Calculated properties

Compound	System	Theory	Voronoi atomic volume of segregated F [Å3]
interstitial F at the Σ7 (321)[1̄11] symmetric tilt grain boundary in CsCl-type NiAl	most stable site, one solute atom per 0.92 nm²	r²SCAN	13.4